Computed values

At the r2SCAN meta-GGA level, KNaPdS2(010) surface in Cmc2_1 (11.0 Å film) shows a surface energy σ of 0.57 J/m2.